Simulation summary

Q: What does HSE give for Al replacing Sn (AlSn) in orthorhombic Pd₂Sn (No. 62) (1 in 8)?
A: The electronic density of states near the Fermi level (within about 0.4 eV) is 0.254 states/eV per atom.

Q: What does r²SCAN give for a neutral Hf-site vacancy (VHf) in hexagonal HfPdGe (No. 186) (36-atom cell)?
A: The electronic density of states near the Fermi level (within about 0.4 eV) is 0.360 states/eV per atom.

Q: What does HSE give for As replacing P (AsP) in triclinic ordered Sc₃PTe₁.₅S₀.₅ (No. 2) (1 in 6)?
A: The electronic density of states near the Fermi level (within about 0.4 eV) is 0.346 states/eV per atom.

Q: What does GGA-PBEsol give for a neutral Ta-site vacancy (VTa) in tetragonal TaMoIr₂ (No. 123) (32-atom cell)?
A: The electronic density of states near the Fermi level (within about 0.4 eV) is 0.858 states/eV per atom.

Q: What does HSE03 give for La replacing Ba (LaBa) in orthorhombic Ba₂MgPd₄In₃ (No. 21) (1 in 6)?
A: The electronic density of states near the Fermi level (within about 0.4 eV) is 0.489 states/eV per atom.

Q: What does r²SCAN give for Br replacing Te (BrTe) in tetragonal ordered YTe₀.₅Se₀.₅ (No. 99) (1 in 8)?
A: The electronic density of states near the Fermi level (within about 0.4 eV) is 0.469 states/eV per atom.

Q: What does DFT-LDA give for Pb replacing Al (PbAl) in cubic Cr₃Al (No. 223) (1 in 8)?
A: The electronic density of states near the Fermi level (within about 0.4 eV) is 0.714 states/eV per atom.

Q: What does HSE06+D3(BJ) give for Sb substituting for Mo (site 2 of 2) in TiMo2S6 (Cm) (1 in 6)?
A: The electronic density of states near the Fermi level (within about 0.4 eV) is 0.187 states/eV per atom.